formula; case; theory; remark; C_Q(⁷⁵As) [MHz]
cubic AsGa; As-O pair (As_{Ga}–O_{As}), charge 0, spin 1/2, about C3v symmetry, nucleus: As with 4 Ga at 2.45 to 2.48 Å, 8.31 Å from the atom with the most spin, mean of 6 alike; PBEsol on HSE06 geometries; "this charge is never the stable one; the cell is far too small for this state; the sign means little, as η is near 1"; 9.75